amorphous Ga-Zn oxide (Ga:Zn = 1:2), O atom (bonded to 1 Ga and 3 Zn; 3.15 Å from the defect) at interstitial H (charge -1; as a hydroxyl; nearest metals Zn at 2.5 Å, Zn at 2.7 Å, Zn at 2.8 Å, Ga at 2.9 Å and Ga at 3.0 Å) / r²SCAN (remark: such values missed their lab check; a learned potential made the glass; it may ionize in a larger cell; metals trap two of the electrons, and in HSE06 such forms are almost never as stable as charge +1; the sign means little, as η is near 1) / ¹⁷O quadrupolar coupling constant C_Q -1.84 MHz / electric field gradient asymmetry parameter 0.92